DFT results

HgFePuO₆ (No. 163) by r2SCAN+U → mean Hg Bader volume 17.9 Å^3, mean Fe Bader volume 7.7 Å^3, mean Pu Bader volume 13.1 Å^3, mean O Bader volume 13.4 Å^3
chromium orthovanadate (CrVO₄) (No. 74) by r2SCAN+U → electron mass parallel to the a-axis 1.2 mₑ, electron effective mass along the c axis 1.3 mₑ, electron effective mass along the b axis 24 mₑ
TmNi4P2 (P42/mnm) by r2SCAN → formation energy from the elements -0.89 eV per atom
BaAg₄Al₄ (No. 137) by r2SCAN → CIELAB lightness L* 83, CIELAB a* 0.00, CIE 1976 b* coordinate 1, colour coordinate C* (CIELAB) 1
Ba₂FeO₃Br (No. 129) by r2SCAN+U+rVV10 → effective mass of holes in the a–b plane 0.86 mₑ
Y₃Mg₃IrPtCu (No. 174) by r2SCAN → V_zz at the Cu nucleus 1.09 ×10²¹ V/m², EFG asymmetry parameter η at the Cu site 0.00, magnitude of the Cu quadrupole coupling constant 5.78 MHz, highest Cu NQR frequency 2.89 MHz
CsInNpF₆ (No. 149) by r2SCAN+U → site-projected magnetic moment of Np 2.58 Bohr magnetons
HfZr₃Mn₈ (No. 160) by r2SCAN → saturation magnetisation μ_0M_s 0.28 T, spin polarization of the density of states at the Fermi level 10 %
Sc₄FeAu (No. 15) by r2SCAN → N(E_F) including spin-orbit coupling 0.81 per eV per atom
BaLaPt₁₀ (No. 47) by r2SCAN → plasma energy ħω_p 4.54 eV, √⟨v_F²⟩ 4.78 ×10⁵ m/s, bulk resistivity × electron mean free path 12.2 ×10⁻¹⁶ Ω m², lowest plasma frequency ω_p 3.92 eV, ħω_p (max) 5.58 eV, resistivity–mean free path product along the best axis 8.08 ×10⁻¹⁶ Ω m²
Cu₃NiO(PO₄)₂ (No. 14) by r2SCAN+U → V/N 10.6 Å3/atom
Sr₃PdIn₃Sn₂ (No. 189) by r2SCAN → occupation n_5s per Sn atom 1.5, centre of gravity of the occupied Sn 5s states with respect to the Fermi energy -7.07 eV, occupation n_5p per Sn atom 3.4, centre of gravity of the occupied Sn 5p states with respect to the Fermi energy -1.70 eV